Calculated properties

Ba4Mn3ThO12 (R-3m) by r2SCAN+U -> nearest-neighbour Mn–O distance 1.86 Å, nearest-neighbour Th–O distance 2.26 Å, nearest-neighbour Ba–O distance 2.77 Å
monoclinic Ba2YCu5S6 (C2/m) by r²SCAN -> bulk modulus 62 GPa
rhombohedral ordered Cs0.5K0.375Na0.125Cl (R-3m) by r2SCAN+rVV10 -> mean atomic volume 34 Å3/atom
monoclinic NaGaS3 (P21) by r2SCAN shifted to the HSE06 gap -> refractive index n for 589 nm light polarised almost normal to the a–b plane 2.13, refractive index along the b axis at 589 nm 2.22, index of refraction at 589 nm along a principal axis tilted 5° from a 2.37